YLuZnIn in I4/mmm
functional: DFT-HSE06
calculated band gap: 0.00 eV

Ga₅InSb₅As in P3m1
functional: B3LYP
calculated band gap: 0.45 eV

AgAu in R3̄m
functional: HISS
calculated band gap: 0.00 eV

Al₂Na₂STeSe₂ in C2
functional: vdW-DF-cx
calculated band gap: 2.67 eV

Al₂MgSe₄ in Cccm
functional: DFT-HSE06
calculated band gap: 2.21 eV

Heusler AlNi₂Ta
functional: BLYP
calculated band gap: 0.00 eV
experimental value: band gap = 0 eV (Heusler, a metal, no gap)

Li₂AuPSe₄ in I4̄2m
functional: HSEsol
calculated band gap: 1.80 eV

AlGa₃AsSb₃ in Pmm2
functional: DFT-PBEsol
calculated band gap: 0.19 eV

Ga3Al2As5 in I-4m2
functional: DFT-r2SCAN
calculated band gap: 1.44 eV
experimental value: Al0.40Ga0.60As (alloy, F-43m): band gap = 1.92 eV (film, 296 K, band-edge photoluminescence peak energy, composition by AES)

LaBrClI in Pm, [100]–[010] shear strain: +3.38%
functional: DFT-HSE06
calculated band gap: 3.91 eV

RhMo₃ in P6₃/mmc, in the Ru₃Rh lattice
functional: HISS+SOC
calculated band gap: 0.00 eV

HfNi2Si3 in P-4m2
functional: DFT (LDA)
calculated band gap: 0.00 eV

Pb₃SnF₄Br₄ in Cm, -1.6% strain applied along the [010] axis
functional: DD-RSH-CAM+SOC
calculated band gap: 3.47 eV

fluorite-type Sn₂Pt
functional: LAK
calculated band gap: 0.00 eV

Nb₂O₅ in C2/m
functional: HSE12s
calculated band gap: 4.24 eV
experimental value: Nb2O5 (phase not stated): band gap = 3.4 eV (n-type)

NaGeP in R3m
functional: AM05
calculated band gap: 0.54 eV